Calculated properties

* bare Ru(0001) versus amorphous SiO2 with 4.1 OH per nm², initial uptake of (1,3-cyclohexadiene)(p-cymene)ruthenium after the inhibitor (dimethylamino)trimethylsilane (100 Pa; a layer with a one-molecule gap in each cell wherever it stays), precursor at 10 Pa: transition-state theory on rev-vdW-DF2//r²SCAN+rVV10 (no better than guessing on published processes) (remark: this method missed its lab check on sticking probabilities; first steps on ideal surfaces, not a film's selectivity; one patch of a glass that a learned potential made; the limits are for a further step that takes 1 s or no time; the slab has a lower form; this approach missed its lab check on selectivity; uptake on Ru(0001) may be too high; uptake on SiO2 is rough) lower limit of log_10[R_uptake(Ru(0001))/R_uptake(SiO2)] at 150 °C 15.0, lower limit of log_10[R_uptake(Ru(0001))/R_uptake(SiO2)] at 250 °C 7.4, upper limit of the common logarithm of the uptake rate on Ru(0001) divided by that on SiO2, 150 °C 24.1, upper limit of the common logarithm of the uptake rate on Ru(0001) divided by that on SiO2, 250 °C 23.3